Formula	Space group	System	Method	Critical temperature for superconductivity at an electron doping concentration of 0.1 per atom [K]	Anisotropic T$_{c}$ at a doping of 0.1 electrons per atom [K]	Electron-phonon coupling constant λ at a doping of 0.1 electrons per atom	α²F-weighted log-average phonon energy with 0.1 extra electrons per atom [meV]
Y2S3	Pnma	carriers: electrons, per-atom: 0.1	PBEsol	9.7	10.5	0.88	15.0
Cs$_{3}$LiMgSe$_{2}$I$_{2}$	I$\bar{4}$m2, no. 119	carriers: electrons, per-atom: 0.1	PBEsol	1.1	2.0	0.54	6.9